First-principles data

With HSE06, we obtain for Al2Cu2SeSTe2 (C2, No. 5) (remark: doubtful: it includes the strain energy of another functional's geometry) an energy of mixing from CuAlSTe and CuAlSeTe in the I212121 structure of -1.143 meV/atom.